MgTiW3N6 in P-31m, (0001) surface
functional: DFT-r2SCAN
r2SCAN-calculated oxygen adsorption energy ΔE_O: -0.09 eV